Computed values

Compound & Symmetry & Theory & Remark & Result \\
\hline
Ca3 Er2 N6 U1 & C2/m & HSE06 hybrid DFT & 4f levels left out & calculated E$_g$ (direct) 2.83 eV; calculated E$_g$^SOC 2.57 eV; calculated minimum direct band gap with spin-orbit coupling 2.61 eV \\
Cs1 O6 S1 V1 & Pbcm & HSE06 hybrid DFT & - & calculated E$_g$ (direct) 3.34 eV; calculated E$_g$^SOC 3.34 eV \\